First-principles data

With vdW-DF2, we obtain for the neutral point defect Nb_Al in AlNb₂V₃ [R3̄m] (simulation box of 24 atoms) a DOS within ~0.4 eV of E_F of 1.144 states/eV per atom. With HSE06 hybrid DFT, we obtain for GeLiPtSc [F4̄3m] a computed width of the largest electronic gap close to E_F of 1.354 eV and a computed energy of the lowest unoccupied state relative to the highest occupied state of 1.354 eV. Calculations on the ordered Si₀.₅Sn₀.₅(0 0 1) surface [Fmmm] (16.4 Å thick hydrogen-passivated film) with rev-vdW-DF2 (remark: doubtful) yield a workfunction of 4.14 eV. With rev-vdW-DF2, we obtain for a sheet of MoTe₄Zr [Cm] (1-layer slab) (remark: doubtful: the average over energy may be far from the value at the Fermi level itself, and can even change the other way) a DOS within ~0.2 eV of E_F of 0.752 states/eV per atom. Calculations on HfZr3Ti2Ni2 [I4mm] with DFT (PBEsol) yield a DOS within ~0.4 eV of E_F of 1.055 states/eV per atom and a mixing enthalpy with respect to P4/mmm Hf₂TiNi and P4/mmm Zr₂TiNi of -0.237 meV per atom. Calculations on the point defect Cu_Fe (next to 8 Fe) in Fe₉Mn₇ [Pm3̄m] (1 in every 18 substituted) with r2SCAN meta-GGA (remark: doubtful: it includes the strain energy of another functional's geometry) yield a substitutional energy of 0.77 eV. With rev-vdW-DF2, we obtain for the Hf₂MgZr(1 1 0) surface [P4mm] (8.8 Å thick) a DOS within ~0.2 eV of E_F of 1.040 states/eV per atom. Calculations on Y4Zn3Sn [R-3m] with HSEsol yield a computed bandgap energy of 0.00 eV. Calculations on Hg substituting for In (site 1 of 2) in Cu2ZnIn2S5 [P1] (1 in 8) with r2SCAN meta-GGA yield a substitutional energy of 1.59 eV. With DFT (PBEsol), we obtain for the AgAlZr(112̄0) surface [P6̄m2] (9.0 Å thick) a DOS within ~0.2 eV of E_F of 0.920 states/eV per atom. With DFT (PBEsol), we obtain for AgPt₉Y₂ [P4/mmm] a DOS within ~0.4 eV of E_F of 0.788 states/eV per atom. Calculations on scandium orthotantalate [P2/m] with DFT (PBEsol) (remark: doubtful: it includes the strain energy of another functional's geometry) yield a formation energy per atom of -3.10 eV atom⁻¹. Calculations on a neutral Ir vacancy in IrRhCo2 [I-4m2] (36-atom cell) with r2SCAN meta-GGA yield a DOS within ~0.4 eV of E_F of 1.085 states/eV per atom, a spin polarization near the Fermi level of -23.86 %, a total spin magnetic moment of the cell of 45.67 μB and a largest atomic spin magnetic moment of 2.127 μB. Calculations on the neutral point defect V_In in HInK [R3̄m] (24-atom simulation cell, with respect to the elemental phases) with MACE-MPA-0 (machine-learned potential) yield an E_f of 0.96 eV. With DFT (PBEsol), we obtain for the point defect Zn_Si in tribarium silicate [I4/mcm] (1 in every 4 substituted) a substitutional energy of 8.38 eV. With r2SCAN meta-GGA, we obtain for the neutral point defect V_Sc in AsSc₂Te [P6₃/mmc] (simulation box of 32 atoms) an average nearest-neighbor outward relaxation at the defect site of -0.005 Å and a largest displacement of a host atom of 0.073 Å. Calculations on the point defect Pt_Pd in NbPdSi [Pnma] (1 in every 8 substituted) with r2SCAN+rVV10 yield a DOS within ~0.4 eV of E_F of 0.521 states/eV per atom. With optPBE-vdW, we obtain for the neutral point defect Ga_Ti (11-fold site) in GaSi₂Ti₅ [I4/mcm] (32-atom simulation cell, with respect to the elemental phases) (remark: doubtful: it includes the strain energy of another functional's geometry) an E_f of 1.14 eV. Calculations on a neutral La vacancy in LaPtAlSi2 [I4mm] (45-atom cell, from the pure elements) with DFT (PBEsol) yield an E_f of 4.05 eV. Calculations on the point defect Cr_Mn in MnNa₂O₆Te [R3] (1 in every 4 substituted) with r2SCAN meta-GGA yield a total spin magnetic moment of the cell of 11 μB and a largest atomic spin magnetic moment of 2.641 μB. With r2SCAN meta-GGA, we obtain for Ir₂Nb₃Ru₇ [P4̄m2] a DOS within ~0.4 eV of E_F of 0.936 states/eV per atom. With r2SCAN+D3(BJ), we obtain for Fe substituting for Mo (next to 3 S and 3 Se) in MoSSe [P3m1] (1 in 12) a total spin magnetic moment of the cell of 2.001 μB and a largest atomic spin magnetic moment of 2.459 μB. With vdW-DF-cx, we obtain for Mn₃O₆W [R3] a computed width of the largest electronic gap close to E_F of 0.936 eV and a computed energy of the lowest unoccupied state relative to the highest occupied state of 0.936 eV. With DFT (PBEsol), we obtain for the Ag₃Se₄Te(0 1 0) surface [Pmn2₁] (14.5 Å thick) a γ_surf of 0.09 J/m².